r2SCAN+rVV10 run on Ni2VPO7 in Cm, No. 8, neutral Ni-site vacancy (v_Ni), 33-atom supercell finished: total spin magnetic moment of the cell = 8 Bohr magnetons, largest local magnetic moment (spin contribution) = 1.683 Bohr magnetons
HISS run on (11-20)-oriented RbGdO2 surface in R-3m, No. 166, 3.5 Å thin film finished: EA = 1.0 eV
r2SCAN+D3(BJ)-ATM run on CsVI3 in P63/mmc (remark: not the ground state) finished: magnetization M = 0.6 Bohr magnetons per atom
HSE run on ordered Hg0.25Zn0.75S in Pmn21, No. 31 finished: calculated largest Eg near the Fermi energy = 2.446 eV, calculated energy of the lowest unoccupied state relative to the highest occupied state = 2.446 eV
PET-MAD-S 1.6 (machine-learned potential) run on V4AuAlC2 in P-6m2, No. 187 finished: isotropic shear modulus μ (Hill approximation) = 104.0 GPa, E_VRH = 258.7 GPa, C11 = 294.4 GPa, C12 = 79.01 GPa, C13 = 116.1 GPa, C33 = 306.6 GPa
r2SCAN+SOC run on HfCu8In3 in P3m1, No. 156, neutral In-site vacancy (V_In) (next to 12 Cu and 4 In), pure-element reservoirs, 36-atom supercell (remark: doubtful: it includes the strain energy of another functional's geometry) finished: ΔEf = 0.4 eV
r²SCAN run on La2Cu3Al in P63/mmc finished: DOS within ~0.4 eV of EF = 0.472 states/eV per atom
DFT-LDA run on YHf4Ru5 in P4/mmm, No. 123 finished: DOS within ~0.2 eV of EF = 0.243 states/eV per atom